According to HSE06 on r²SCAN+rVV10 geometries, layered hexagonal GaN (layers constrained to be planar) doped with 6.25% Mg on the cation sublattice and charge-compensated by 2.08% vacancies on the N sublattice (stress-free, one quasi-random Ga45Mg3N47 cell) (remark: not checked against measurements) has an energy difference from the wurtzite phase, E − E_wurtzite of 424.9 meV per formula unit.
According to r²SCAN+rVV10, O-doped layered hexagonal Ga0.75Sc0.25N, held flat, with O on 6.25% of anion sites and 2.08% of cation sites vacant for compensation (stress-free, one quasi-random Ga35Sc12N45O3 cell) (remark: not checked against measurements) has an energy difference from the wurtzite phase, E − E_wurtzite of 243.5 meV per formula unit.
At the HSE06 on r²SCAN+rVV10 geometries level, zinc blende Al0.67Sc0.33N doped with 2.08% B on the cation sites (stress-free, one quasi-random Al31Sc16BN48 cell) (remark: not checked against measurements) shows an energy difference from the wurtzite phase, E − E_wurtzite of 113.9 meV per formula unit.
At the LDA level, zinc blende Al0.67Sc0.33N with La on 4.17% of the cation sites (stress-free, one quasi-random Al30Sc16La2N48 cell) (remark: not checked against measurements) shows an energy difference from the wurtzite phase, E − E_wurtzite of 122.1 meV per formula unit.
At the HSE06 on r²SCAN+rVV10 geometries level, zinc blende GaN with Nd on 16.7% of the cation sites (stress-free, one quasi-random Ga40Nd8N48 cell) (remark: not checked against measurements) shows an energy difference from the wurtzite phase, E − E_wurtzite of 49.5 meV per formula unit.
At the r²SCAN+rVV10 level, layered hexagonal phase of GaN containing zinc at 4.17% and titanium at 4.17% of the cation sites, constrained to stay flat (stress-free, one quasi-random Ga44Zn2Ti2N48 cell) (remark: not checked against measurements) shows an energy difference from the wurtzite phase, E − E_wurtzite of 436.0 meV per formula unit.
According to HSE06 on r²SCAN+rVV10 geometries, zinc blende GaN doped with Ti on 12.5% of cation sites, charge-compensated by cation vacancies on 4.17% of cation sites (stress-free, one quasi-random Ga40Ti6N48 cell) (remark: not checked against measurements) has an energy difference from the wurtzite phase, E − E_wurtzite of 43.8 meV per formula unit.
According to r2SCAN, rock salt ZnO with Ca on 4.17% of the cation sites (stress-free, one quasi-random Zn46Ca2O48 cell) (remark: the same calculation in r2SCAN+rVV10 missed its lab check) has an energy difference from the wurtzite phase, E − E_wurtzite of 185.4 meV per formula unit.
According to LDA, zinc blende GaN with Ca on 6.25% of the cation sites and compensating vacancies on 2.08% of the N sites (stress-free, one quasi-random Ga45Ca3N47 cell) (remark: not checked against measurements) has an energy difference from the wurtzite phase, E − E_wurtzite of 18.7 meV per formula unit.
According to r2SCAN, layered hexagonal phase of Zn0.67Mg0.33O with yttrium on 8.33% of the cation sites and a compensating cation-vacancy concentration of 4.17% of those sites, constrained to stay flat (stress-free, one quasi-random Zn26Mg16Y4O48 cell) (remark: not checked against measurements) has an energy difference from the wurtzite phase, E − E_wurtzite of 49.2 meV per formula unit.
According to HSE06 on r²SCAN+rVV10 geometries, Ti/C co-substituted B1-Al0.67Sc0.33N (Ti on 2.08% of cation sites, C on 2.08% of anion sites) (stress-free, one quasi-random Al31Sc16TiCN47 cell) (remark: the same calculation in r2SCAN+rVV10 missed its lab check) has an energy difference from the wurtzite phase, E − E_wurtzite of 101.6 meV per formula unit.
According to HSE06 on r²SCAN+rVV10 geometries, Lu-doped rocksalt GaN with 16.7% of the cation sites substituted (stress-free, one quasi-random Ga40Lu8N48 cell) (remark: the same calculation in r2SCAN+rVV10 missed its lab check) has an energy difference from the wurtzite phase, E − E_wurtzite of 701.6 meV per formula unit.
According to r²SCAN+rVV10, rock salt AlN with B on 12.5% of the cation sites and Y on 12.5% of the cation sites (stress-free, one quasi-random Al36B6Y6N48 cell) (remark: this method missed its lab check) has an energy difference from the wurtzite phase, E − E_wurtzite of 306.8 meV per formula unit.
At the HSE06 on r²SCAN+rVV10 geometries level, Zn-Si codoped zincblende GaN with 25% and 25% of the cations replaced, respectively (stress-free, one quasi-random Ga24Zn12Si12N48 cell) (remark: not checked against measurements) shows an energy difference from the wurtzite phase, E − E_wurtzite of 5.1 meV per formula unit.
At the r2SCAN level, Y-doped rocksalt AlN with 25% of the cation sites substituted (stress-free, one quasi-random Al36Y12N48 cell) (remark: the same calculation in r2SCAN+rVV10 missed its lab check) shows an energy difference from the wurtzite phase, E − E_wurtzite of 415.2 meV per formula unit.
According to LDA, gallium-doped AlN, hexagonal BN-like polymorph with planarity enforced, 50% cation-site doping (stress-free, one quasi-random Al24Ga24N48 cell) (remark: not checked against measurements) has an energy difference from the wurtzite phase, E − E_wurtzite of 374.4 meV per formula unit.
At the r²SCAN+rVV10 level, La-doped rocksalt AlN with 8.33% of the cation sites substituted (stress-free, one quasi-random Al44La4N48 cell) (remark: this method missed its lab check) shows an energy difference from the wurtzite phase, E − E_wurtzite of 436.3 meV per formula unit.
At the LDA level, layered hexagonal (held flat) Al0.67Sc0.33N with Si on 6.25% of the cation sites and compensating vacancies on 2.08% of the cation sites (stress-free, one quasi-random Al28Sc16Si3N48 cell) (remark: not checked against measurements) shows an energy difference from the wurtzite phase, E − E_wurtzite of 62.3 meV per formula unit.
According to HSE06 on r²SCAN+rVV10 geometries, dysprosium-doped AlN, hexagonal BN-like polymorph with planarity enforced, 8.33% cation-site doping (stress-free, one quasi-random Al44Dy4N48 cell) (remark: not checked against measurements) has an energy difference from the wurtzite phase, E − E_wurtzite of 220.5 meV per formula unit.
According to HSE06 on r²SCAN+rVV10 geometries, rock-salt AlN with 18.8% Si substitution and 6.25% compensating cation vacancies (both per cation site) (stress-free, one quasi-random Al36Si9N48 cell) (remark: the same calculation in r2SCAN+rVV10 missed its lab check) has an energy difference from the wurtzite phase, E − E_wurtzite of 331.7 meV per formula unit.
At the r2SCAN level, layered hexagonal phase of GaN containing zinc at 4.17% and hafnium at 4.17% of the cation sites, constrained to stay flat (stress-free, one quasi-random Ga44Zn2Hf2N48 cell) (remark: not checked against measurements) shows an energy difference from the wurtzite phase, E − E_wurtzite of 435.3 meV per formula unit.
At the r2SCAN level, layered hexagonal phase of AlN containing lithium at 4.17% and vanadium at 4.17% of the cation sites, constrained to stay flat (stress-free, one quasi-random Al44Li2V2N48 cell) (remark: not checked against measurements) shows an energy difference from the wurtzite phase, E − E_wurtzite of 170.3 meV per formula unit.
At the PBEsol level, dysprosium-doped AlN, hexagonal BN-like polymorph with planarity enforced, 33.3% cation-site doping (stress-free, one quasi-random Al32Dy16N48 cell) (remark: not checked against measurements) shows an energy difference from the wurtzite phase, E − E_wurtzite of 184.2 meV per formula unit.
At the PBEsol level, zinc blende AlN with B on 16.7% of the cation sites (stress-free, one quasi-random Al40B8N48 cell) (remark: not checked against measurements) shows an energy difference from the wurtzite phase, E − E_wurtzite of 22.3 meV per formula unit.
At the r²SCAN+rVV10 level, Sr-Sn codoped zincblende GaN with 8.33% and 8.33% of the cations replaced, respectively (stress-free, one quasi-random Ga40Sr4Sn4N48 cell) (remark: not checked against measurements) shows an energy difference from the wurtzite phase, E − E_wurtzite of 16.2 meV per formula unit.
At the r2SCAN level, chromium-doped AlN, hexagonal BN-like polymorph with planarity enforced, 4.17% cation-site doping (stress-free, one quasi-random Al46Cr2N48 cell) (remark: not checked against measurements) shows an energy difference from the wurtzite phase, E − E_wurtzite of 190.3 meV per formula unit.
At the HSE06 on r²SCAN+rVV10 geometries level, zinc blende Zn0.67Mg0.33O with Be on 8.33% of the cation sites (stress-free, one quasi-random Zn28Mg16Be4O48 cell) (remark: not checked against measurements) shows an energy difference from the wurtzite phase, E − E_wurtzite of 26.7 meV per formula unit.
At the r²SCAN+rVV10 level, zinc blende GaN doped with 25% Y on the cation sites (stress-free, one quasi-random Ga36Y12N48 cell) (remark: not checked against measurements) shows an energy difference from the wurtzite phase, E − E_wurtzite of 78.2 meV per formula unit.
At the HSE06 on r²SCAN+rVV10 geometries level, rock-salt AlN with 12.5% of the cations replaced by Be and 4.17% of the N atoms removed for charge neutrality (stress-free, one quasi-random Al42Be6N46 cell) (remark: the same calculation in r2SCAN+rVV10 missed its lab check) shows an energy difference from the wurtzite phase, E − E_wurtzite of 320.7 meV per formula unit.
According to r2SCAN, Er-doped rocksalt AlN with 8.33% of the cation sites substituted (stress-free, one quasi-random Al44Er4N48 cell) (remark: the same calculation in r2SCAN+rVV10 missed its lab check) has an energy difference from the wurtzite phase, E − E_wurtzite of 375.5 meV per formula unit.
At the r2SCAN level, rock salt-type GaN:Zn,Mo (12.5% Zn, 4.17% Mo, relative to all cations) (stress-free, one quasi-random Ga40Zn6Mo2N48 cell) (remark: the same calculation in r2SCAN+rVV10 missed its lab check) shows an energy difference from the wurtzite phase, E − E_wurtzite of 791.9 meV per formula unit.
At the r2SCAN level, layered hexagonal (held flat) AlN with B on 20.8% of the cation sites (stress-free, one quasi-random Al38B10N48 cell) (remark: not checked against measurements) shows an energy difference from the wurtzite phase, E − E_wurtzite of 319.8 meV per formula unit.